First-principles data

formula  system  functional  remark  quadrupole coupling C_Q of ¹⁷O [MHz]
amorphous InGaZnO4 of low density (4.75 g/cm³)  O atom (bonded to 3 In; 3.42 Å from the defect) at an O vacancy holding two H (charge +2; as one H on metal and a hydroxyl; the missing O was bonded to 2 In and 1 Zn; nearest metals In at 2.0 Å, Zn at 2.5 Å, Zn at 2.8 Å, Zn at 3.7 Å and Ga at 4.0 Å)  HSE06 on r²SCAN geometries  such values missed their lab check; a learned potential made the glass; includes a lasting rearrangement of the glass  5.86